Simulation summary

gaseous Co(NH2)⁻, quartet, anion of: amidocobalt
functional: ωB97X-D3(BJ)
cobalt–nitrogen distance: 1.905 Å

gaseous Co(NMe2)2, name: bis(dimethylamido)cobalt
functional: ωB97X-D3(BJ)
r(Co-N) (center to ligand): 1.823 Å
angle subtended at Co by two N atoms: 180 deg

gaseous Co(tmeda)⁺, triplet, cation of: (tetramethylethylenediamine)cobalt
functional: ωB97X-D3(BJ)
r(Co-N) (center to ligand): 2.059 Å
angle subtended at Co by two N atoms: 92 deg

gaseous Co(NH2)(chd)⁺, quartet, cation of: amido(1,3-cyclohexadiene)cobalt
functional: ωB97X-D3(BJ)
remark: a ground state's spin is unsure
cobalt–nitrogen distance: 1.784 Å
center-to-ligand d_min(Co–C): 2.236 Å
longest Co–C distance from the central atom to a ligand: 2.694 Å
N-Co-chd angle: 158 degrees